crystal, space group, system, theory, "near-Fermi-level density of states (DOS, window half-width ≈ 0.4 eV) [states/eV per atom]"
trigonal Ge7C, "P-3m1, #164", "Ge_i^0 defect, periodic cell with 48 atoms", DFT-PBE, 0.145